Hf2TiCrN4 (space group I-4m2), (100) surface, 10.9 Å film / r²SCAN+rVV10 / magnetic moment: 0.35 μB/atom
manganese(IV) oxide (space group I4/m, tetragonal), (110)-oriented surface, 20.6 Å thick layer / GGA-PBEsol (remark: not the ground state) / magnetic moment: 1.00 μB/atom